First-principles data

## α-cristobalite SiO₂(101) with 4.9 Q³ silanols/nm², N atom (in C7H11HfN; bonded to 2 C and Hf; accepting an H bond from O) of the adsorbed product of the step O-Hf(C5H5)(NMe2)2* + H → O-Hf(C5H5)(NMe2)* + HNMe2 (earlier: HfCp(NMe2)3 binds at O-H and loses NMe2 as HNMe2), surface coverage 0.61 nm⁻²
r2SCAN ΔSCF on r2SCAN+rVV10 geometries results
remark: not checked against measurements; the product may have lower forms
ΔEB(N 1s) relative to N bound to one Hf and 2 C in gaseous (C5H5)Hf[N(CH3)2]3: -0.04 eV
initial-state N 1s CLS (ref.: N bonded to 2 C and Hf in gas-phase HfCp(NMe2)3): 0.49 eV
electronic relaxation component of the N 1s core-electron binding energy (CEBE) shift from N coordinated by 2 C and one Hf in gas-phase (C5H5)Hf[N(CH3)2]3: -0.53 eV